compound	space group	case	functional	remark	isotropic ¹⁹F hyperfine coupling constant [MHz]	¹⁹F axial hyperfine parameter (A∥ − a_iso)/2 [MHz]
sapphire (alumina)	-	F(O)–N(O) pair, charge +1, spin 1/2, about C1 symmetry, nucleus: F with 3 Al at 1.89 to 2.16 Å, part of the defect, 2.66 Å from the atom with the most spin	r2SCAN on HSE06 geometries	in a test radical the isotropic part was over 25% off the all-electron value	-14.9	2.61
monoclinic zirconia	P21/c, monoclinic	F(O)–F(i) pair, charge -1, spin 1/2, on the O site with 3 Zr at a mean 2.09 Å, about C1 symmetry, nucleus: F with 3 Zr at 2.19 to 2.34 Å, 1 F at 2.27 Å and 1 O at 2.39 Å, part of the defect, 2.31 Å from the atom with the most spin	r2SCAN on HSE06 geometries	in a test radical the isotropic part was over 25% off the all-electron value	17.1	11.4
ferroelectric orthorhombic hafnium oxide	-	C(O)–F(O) pair, charge 0, spin 1/2, on the O site with 3 Hf at a mean 2.10 Å and the O site with 4 Hf at a mean 2.18 Å, about C1 symmetry, nucleus: F with 3 Hf at 2.19 to 2.29 Å and 1 O at 2.44 Å, part of the defect, 2.79 Å from the atom with the most spin	PBEsol on HSE06 geometries	this charge is never the stable one; the electron may be partly the host's own; in a test radical the isotropic part was over 25% off the all-electron value	-6.16	2.73